Calculated properties

- InFe2Y2 [Cmmm, no. 65], ε_biax = -0.8% in the (010) plane: optPBE-vdW near-Fermi-level density of states (DOS, window half-width ≈ 0.2 eV) 0.991 states/eV per atom, ΔE vs. the undeformed cell 1.271 meV atom⁻¹, average in-plane normal stress (+ tensile, − compressive) -1.120 GPa
- WMoSi3C5 [R3m], -4.5% biaxial strain in the (0001) plane, other dimensions held: r²SCAN near-Fermi-level density of states (DOS, window half-width ≈ 0.2 eV) 0.380 states/eV per atom, ΔE vs. the undeformed cell 89.71 meV atom⁻¹, average in-plane normal stress (+ tensile, − compressive) -30.49 GPa
- Ga4S4SeTe [C2/m], at 3 GPa: rev-vdW-DF2 near-Fermi-level density of states (DOS, window half-width ≈ 0.2 eV) 0.411 states/eV per atom
- BaTiSe3 [P63/mmc]: SCAN (remark: doubtful) near-Fermi-level density of states (DOS, window half-width ≈ 0.2 eV) 0.285 states/eV per atom
- TaSnS2Te2 [P3m1, no. 156]: LDA near-Fermi-level density of states (DOS, window half-width ≈ 0.2 eV) 0.657 states/eV per atom
- PdCu2Si [P4/mmm]: r²SCAN near-Fermi-level density of states (DOS, window half-width ≈ 0.2 eV) 0.371 states/eV per atom, relative total energy (I4/mmm phase taken as zero) 12.30 meV atom⁻¹
- Ni2OCl2 [Fddd, no. 70], in the Cu2OCl2 lattice: PBEsol near-Fermi-level density of states (DOS, window half-width ≈ 0.2 eV) 0.788 states/eV per atom
- Rh2CrCa [P4/mmm, no. 123], pressure: 9 GPa: HSE06 near-Fermi-level density of states (DOS, window half-width ≈ 0.2 eV) 0.449 states/eV per atom, spin polarization ratio near the Fermi energy 34.32 %, highest spin moment of any atom 2.950 μB